FeGaMn (Pnma) was studied in r²SCAN, where its magnetization M equals 1.92 μB/atom.